First-principles data

Q: What does transition-state theory on optB88-vdW//r²SCAN+rVV10 give for the reaction N-H* + Ru(tmm)(CO)3 → N-Ru(CO)3(tmm·H)* (Ru(tmm)(CO)3 = tricarbonyl(trimethylenemethane)ruthenium) at a full inhibitor layer of butyltrihydroxysilane (bound by Si(nBu)(OH)3 + NH2* → SiC4H11O3* + NH3; 3.4 per nm²), less one molecule per cell, on amorphous Si3N4 with 4.3 NH2 and 4.3 NH per nm² (1.16 nm² cell, gas at 10 Pa) (remark: not checked against measurements; its edge-sharing tetrahedra may be unusually reactive; one patch of a glass that a learned potential made; the reference layer relaxed to a lower form; the slab has a lower form; with estimated vibrations)?
A: The log10 of the surface reaction rate constant relative to the adsorbed state, k in s⁻¹, T = 250 °C is -6.6.

Task: estimate the transition-state theory on HSE06-D3(BJ)//r²SCAN+rVV10 result for the reaction [CH3O3S]* + Ru(tmm)(CO)3 → [CH3O3S]Ru(tmm)(CO)2* + CO (Ru(tmm)(CO)3 = tricarbonyl(trimethylenemethane)ruthenium) at a full inhibitor layer of methanesulfonic acid (bound by MeSO3H + OH* → CH3SO3* + H2O; 3.4 per nm²), less one molecule per cell, on a-SiO2 with a surface OH coverage of 4.1 per nm² (1.45 nm² cell, gas at 10 Pa) (remark: not checked against measurements; an unconfirmed saddle; one patch of a glass that a learned potential made; the slab has a lower form; with estimated vibrations).
Answer: log10 of the surface reaction rate constant relative to the adsorbed state, k in s⁻¹, T = 250 °C -7.3

Task: estimate the transition-state theory on optB88-vdW//r²SCAN+rVV10 result for the reaction APTES → Si(OEt)2(C3H8N)* + OEt* (APTES = (3-aminopropyl)triethoxysilane) on bare Ru(0001) (1.01 nm² cell, gas at 10 Pa) (remark: r2SCAN+rVV10 missed its lab check on sticking probabilities; crowded by its periodic images).
Answer: log10 of the surface reaction rate constant relative to the adsorbed state, k in s⁻¹, T = 250 °C 9.5

Q: What does transition-state theory on HSE06-D3(BJ)//r²SCAN+rVV10 give for the reaction Hf(NMe2)4 → HfC6H18N3* + C2H6N(H)* (in which the surface's O-H bond parts, with what it took from the surface in brackets; Hf(NMe2)4 = tetrakis(dimethylamido)hafnium) on hydroxylated monoclinic HfO2(-111), with 2.3 terminal OH and 2.3 bridging OH per nm² (1.31 nm² cell, gas at 10 Pa) (remark: r2SCAN+rVV10 missed its lab check on sticking probabilities; with estimated vibrations)?
A: The log10 of the surface reaction rate constant relative to the adsorbed state, k in s⁻¹, T = 250 °C is 2.4.

Task: estimate the transition-state theory on optB88-vdW//r²SCAN+rVV10 result for the reaction [S]* + Hf(OtBu)4 → OtBu* + [S]Hf(OtBu)3* (Hf(OtBu)4 = tetrakis(tert-butoxo)hafnium) at a full inhibitor layer of butanethiol (bound by BuSH → C4H9* + S* + ½ H2; 2.7 per nm²) on clean W(110) surface (1.48 nm² cell, gas at 10 Pa) (remark: not checked against measurements; with estimated vibrations).
Answer: log10 of the surface reaction rate constant relative to the adsorbed state, k in s⁻¹, T = 250 °C -13.4

Task: estimate the transition-state theory on optB88-vdW//r²SCAN+rVV10 result for the reaction [C4H10O3P]* + Mo(PhEt)2 → [C4H10O3P]Mo(PhEt)* + PhEt (Mo(PhEt)2 = bis(ethylbenzene)molybdenum) at a full inhibitor layer of butylphosphonic acid (bound by BuPO3H2 → PC4H10O3* + ½ H2; 5.6 per nm²), less one molecule per cell, on bare TiN(100) (1.78 nm² cell, gas at 10 Pa) (remark: not checked against measurements; from a constrained structure, not a true saddle; its electronic state is in doubt; with estimated vibrations).
Answer: log10 of the surface reaction rate constant relative to the adsorbed state, k in s⁻¹, T = 250 °C -39.0

Task: estimate the transition-state theory on ωB97M-V//r²SCAN+rVV10 result for the reaction O-H* + MoCp2H2 → O-MoH2(C5H5)* + CpH (MoCp2H2 = bis(cyclopentadienyl)dihydridomolybdenum) at a full inhibitor layer of (dimethylamino)trimethylsilane (bound by SiMe3(NMe2) + H* → SiC3H9* + C2H7N; 2.7 per nm²) on a-Al2O3 with a surface OH coverage of 7.2 per nm² (1.11 nm² cell, gas at 10 Pa) (remark: not checked against measurements; from a constrained structure, not a true saddle; one patch of a glass that a learned potential made; the slab has a lower form; with estimated vibrations).
Answer: log10 of the surface reaction rate constant relative to the adsorbed state, k in s⁻¹, T = 250 °C -32.3

Q: What does transition-state theory on optB88-vdW//r²SCAN+rVV10 give for the reaction [C6H6N]* + CoCp2 → C5H5* + [C6H6N]Co(C5H5) (CoCp2 = bis(cyclopentadienyl)cobalt) at a full inhibitor layer of aniline (bound by aniline → C6H6N* + ½ H2; 5.4 per nm²), less one molecule per cell, on bare Cu(111) (1.48 nm² cell, gas at 10 Pa) (remark: not checked against measurements; a lower path may exist; an inhibitor lifts off the surface, over an unknown barrier; from a constrained structure, not a true saddle; with estimated vibrations)?
A: The log10 of the surface reaction rate constant relative to the adsorbed state, k in s⁻¹, T = 250 °C is -29.3.